[optB88-vdW//rev-vdW-DF2] the reaction C2H5* → CH3CH* + H* on Mo(111) (remark: not checked against measurements): reaction energy (each species adsorbed separately) = -0.02 eV
[one-shot HSE06 on r2SCAN+rVV10 orbitals and geometries] unsupported 8-cation-layer ZrO2 (112) slab cleaved from the tetragonal P42/nmc phase, indices w.r.t. 3.6×3.6×5.2 Å cell, O swapped for 2 Cl on both sides, 1× per side per 37 Å² (remark: this method missed its lab check; it may have no barrier to the lower form; only metastable; the k-mesh can miss a band edge): ionisation energy (from the bulk band edge, mean of both faces) = 9.89 eV
[unimolecular rate theory on r2SCAN-D4//PBE0-D3(BJ)] gaseous CH3NNH, 10 Pa partial pressure, N2 buffer gas at 100 Pa (remark: the same calculation in ωB97M-V missed its lab check on main-group rates): log10 of an upper bound on the total one-step unimolecular decomposition rate in s⁻¹ (100 °C) = -12.0, log10 of an upper bound on the total one-step unimolecular decomposition rate in s⁻¹ (200 °C) = -6.8, log10 of an upper bound on the total one-step unimolecular decomposition rate in s⁻¹ (300 °C) = -3.5, log10 of an upper bound on the total one-step unimolecular decomposition rate in s⁻¹ (400 °C) = -1.2, temperature at which an upper bound on the total one-step unimolecular decomposition rate reaches 0.01 s⁻¹ = 360 °C
[ωB97M-V/SMD//B3LYP-D4 with no outer waters] [Zn(C2HO4)(H2O)4]⁺ in aqueous solution, octahedral, singlet, ligand bound by 2 carboxyl O, protonated at carboxyl O; ligand, in any protonation state: oxalate: HOMO energy = -10.507 eV, LUMO energy (may be a diffuse state) = 0.354 eV, continuum solvation energy = -400.9 kJ/mol, dipole moment (about the center of mass) = 17.80 D
[r2SCAN+rVV10] otherwise H-passivated Si(110) surface, reaction SiH2I2(g) → SiH2I* + I* (dissociative adsorption) at two bonded surface atoms (bare Si and bare Si), slab model with a 1.25 nm² lateral cell: length of the new Si-Si bond in the product = 2.37 Å, length of the new I-Si bond in the product = 2.49 Å
[DFT (r2SCAN)] rutile titanium dioxide [P4_2/mnm], W_i defect (remark: this charge state isn't settled): distance from the W atom to its nearest neighbour, O (charge +1) = 2.04 Å, distance from the W atom to its nearest neighbour, O (charge 0) = 2.04 Å
[r2SCAN-D4//ωB97X-D3(BJ)] the gas-phase ion-pair formation e⁻ + CBrI2 → CI2⁺ + Br⁻ + e⁻ (remark: not checked against measurements): thermochemical threshold energy at 0 K = 7.21 eV
[a collision-limit estimate on PBE0-D3(BJ)] gas-phase reaction Sn(NH2)2(NMe2)2 → Sn(NH2)2(NMe2) + NMe2 (remark: not checked against measurements): log10 of an upper bound on the high-pressure rate constant in s⁻¹ (200 °C) = -4.0, log10 of an upper bound on the high-pressure rate constant in s⁻¹ (300 °C) = 0.2, log10 of an upper bound on the high-pressure rate constant in s⁻¹ (400 °C) = 3.2
[r2SCAN+rVV10] SiH3(NiPr2) on the bare AlN(10-10) surface, intact molecule, surface coverage 1.08 nm^-2 (remark: at best metastable, as a reacted form is lower in r2SCAN+rVV10): shortest bond from adsorbate N to surface Al = 2.21 Å, largest change in Si-N bond length on adsorption = 0.077 Å, largest change in C-N bond length on adsorption = 0.063 Å, largest change in Si-H bond length on adsorption = -0.033 Å
[optB88-vdW//rev-vdW-DF2] the reaction CH3CH2CH2CH* → CH3CH2CH2C* + H* on Ni(111) (remark: not checked against measurements): reaction energy (each species adsorbed separately) = -0.61 eV
[DFT (PBEsol)] α-cristobalite SiO2(101) with a single-silanol density of 4.9 nm⁻², band of the antisymmetric Hf-Cl stretch of Cl bonded to Hf (the lower in wavenumber of 2 such; one mode per cell) at the reacting site after the step Hf-O-H* + HfCl4 → Hf-O-HfCl3* + HCl (earlier: HfCl4 binds at O-H and loses Cl as HCl, then H2O replaces the grafted group's Cl with OH, releasing HCl (three times)), computational cell 1.6 nm² in area (remark: the product may have lower forms): mean length of the stretching bonds = 2.402 Å
[rev-vdW-DF2] an adlayer of CH3C on Si-terminated tetragonal MoSi2(112), 1.24 nm² cell (remark: the surface itself rearranges): work function (7.3 per nm²) = 3.91 eV, mean Bader charge per adsorbate (7.3 per nm²) = -1.70 e, work function (8.9 per nm²) = 3.83 eV, mean Bader charge per adsorbate (8.9 per nm²) = -1.67 e